First-principles data

formula, symmetry, system, theory, remark, result
Bi2SiO5, Cmc21, "gap: HSE06, wavelength: 248, thickness: 500", "r2SCAN with independent particles and HSE06's gap, where absorption reaches 1 per μm", -, photon energy at which absorption reaches 1 per μm 4.11 eV
Ba2Nb2O7, P-1, (010) surface, r²SCAN, -, ionization energy 6.78 eV
UNiBa2O6, Fm-3m, -, r2SCAN+U, -, free path beyond which half of the heat is carried at 300 K by the Boltzmann equation in r2SCAN+U 8.9 nm; share of the heat-carrying phonons' scattering that is by four-phonon collisions at 300 K by the Boltzmann equation in r2SCAN+U 12.0 %; share of the lattice thermal conductivity in r2SCAN+U at 300 K that is left in grains of 50 nm 72.6 %
Al3FeY2, R-3m, -, r²SCAN, -, density 4.48 g/cm³; energy above competing phases 23 meV/atom; cohesive energy 4.38 eV/atom; states at Fermi level 0.65 per eV per atom
willemite-type zinc germanate, -, -, "derived from HSE06, and from the Bethe-Salpeter equation (on r2SCAN's bands, from G0W0's gap), with any spin-orbit correction", -, "photon energy of the first bright exciton, with its try's spin-orbit shift 4.57 eV"
Ga2HgSe2, R-3m, -, r2SCAN+D4, -, volume 26.8 Å³/atom
MnGa2O4, Fd-3m, -, "HSE06, on the structure from r2SCAN", -, electronic permittivity 3.71
Zn3MnS4, I-42m, (110) surface, r2SCAN+rVV10, -, surface energy 0.71 J/m2
V2SrO5, Pmmn, start: r²SCAN, spin-polarised G₀W₀@r2SCAN (with r2SCAN+U's spin-orbit coupling added), -, band gap by G0W0 from r2SCAN with spin-orbit coupling 2.54 eV; splitting of the conduction edge between the spins by G0W0 from r2SCAN with spin-orbit coupling 0.00 eV; margin from the conduction edge up to the lowest empty d level by G0W0 from r2SCAN with spin-orbit coupling 0.00 eV
YFe2Al10, Cmcm, -, LDA, -, net moment 0.00 μB/atom
LaAuO, P4/nmm, -, HSE06, -, calculated least direct gap 0.89 eV; calculated band gap with spin-orbit coupling 0.35 eV
CoFe2B2(201) surface, P4/mbm, -, r²SCAN, -, surface energy 2.51 J/m2
Nb2TiO6, Pmn21, -, r²SCAN, -, net moment 0.00 μB/atom
SnNiF6(01-12) surface, R-3, -, r2SCAN+U, -, surface energy 0.50 J/m2
Ti5Ru3, P4/mmm, -, "r2SCAN, intrinsic part, bands filled at 300 K", -, spin Hall conductivity in r2SCAN with the spin along its own flow 82 ħ/e S/cm; spin Hall conductivity in r2SCAN 25 ħ/e S/cm
SmPdSb2, P4/nmm, (101) surface, r²SCAN, -, surface energy 0.81 J/m2
GaMg2AgSe4, Pmn21, "temperature: 600, bands: hse06, carriers: electrons, doping: 19", perturbation theory (r2SCAN), -, "electronic permittivity, as AMSET was given it 5.4"
CuGd3O6, Ia-3, -, r2SCAN+U, -, calculated band gap 0.35 eV
Nb2LiO5, P21/c, -, "HSE06, on the structure from r2SCANh", -, electronic permittivity in HSE06 7.04
Rh4Ru5, R-3m, -, r2SCAN+rVV10, -, volume 13.5 Å³/atom
KAuSe, Cmcm, "temperature: 300, mass of: Au, mass: 64.0", "Boltzmann equation in r2SCAN, with Au's mass set to 64", -, "mean lattice thermal conductivity at 300 K by the Boltzmann equation in r2SCAN, with one element's mass changed 0.83 W/(m K); lattice thermal conductivity in its best direction at 300 K by the Boltzmann equation in r2SCAN, with one element's mass changed 1.40 W/(m K); lattice thermal conductivity in its worst direction at 300 K by the Boltzmann equation in r2SCAN, with one element's mass changed 0.50 W/(m K); ratio of the best direction's lattice thermal conductivity to the worst's at 300 K by the Boltzmann equation in r2SCAN, with one element's mass changed 2.81; mean lattice thermal conductivity with one isotope of each element at 300 K by the Boltzmann equation in r2SCAN, with one element's mass changed 0.83 W/(m K); mean width of the phonons, as a share of their frequency, at 300 K by the Boltzmann equation in r2SCAN, with one element's mass changed 7.82 %"
ordered Hf0.5Zr0.5W2(210) surface, F-43m, -, r²SCAN, -, surface energy 3.34 J/m2
LiSc4Se5S, C2/m, (010) surface, r²SCAN, -, surface energy 0.43 J/m2
terbium chromate(V) (TbCrO4), I41/amd, -, r²SCAN, 4f moments left out, net moment 0.17 μB/atom